Computed values

We ran PBEsol on r2SCAN+rVV10 geometries on a free-standing (101) film of 3 cation layers cut from tetragonal (P42/nmc) ZrO2 (indexed on a 3.6 × 3.6 × 5.2 Å cell, with 4 H2O taken up on each face per 45 Å² cell) (remark: not checked against measurements; sensitive to the arrangement of H) and found that its magnitude of the vacuum-level step across the film is 0.01 eV.

We ran PBEsol on r2SCAN+rVV10 geometries on a free-standing (110) slab of cubic (Fm-3m) HfO2 with 8 cation layers (H2O uptake: 3 per 36 Å² per face) (remark: not checked against measurements; the film left that phase as it relaxed, and what it became depends on the search; some molecules are loosely bound and turn easily; sensitive to the arrangement of H) and found that its magnitude of the vacuum-level step across the film is 1.37 eV.